First-principles data

LuSnSbO6 (P312, #149)
functional: r²SCAN
a-axis lattice thermal conductivity at 300 K (r2SCAN, phonon BTE): 15.34 W/(m K)
b-axis κl at T = 300 K obtained by solving the BTE with the r²SCAN functional: 15.34 W/(m K)
c-axis phonon thermal conductivity κph at T = 300 K (Boltzmann transport equation, r²SCAN meta-GGA): 12.85 W/(m K)
Λ at κ_cum/κL = 0.5 (r2SCAN phonon BTE, 300 K): 77.2 nm
average lattice thermal conductivity κL at 300 K without isotope scattering (Boltzmann transport equation, r2SCAN): 14.64 W/(m K)
four-phonon scattering rate of heat-carrying phonons normalized to their total rate at 300 K (Boltzmann equation, r2SCAN functional): 3.0 %

YIn3N4 (Cm, #8)
functional: r²SCAN
a-axis lattice thermal conductivity at 300 K (r2SCAN, phonon BTE): 44.08 W/(m K)
b-axis κl at T = 300 K obtained by solving the BTE with the r²SCAN functional: 54.56 W/(m K)
c-axis phonon thermal conductivity κph at T = 300 K (Boltzmann transport equation, r²SCAN meta-GGA): 39.58 W/(m K)
Λ at κ_cum/κL = 0.5 (r2SCAN phonon BTE, 300 K): 104.1 nm
average lattice thermal conductivity κL at 300 K without isotope scattering (Boltzmann transport equation, r2SCAN): 45.94 W/(m K)
four-phonon scattering rate of heat-carrying phonons normalized to their total rate at 300 K (Boltzmann equation, r2SCAN functional): 6.0 %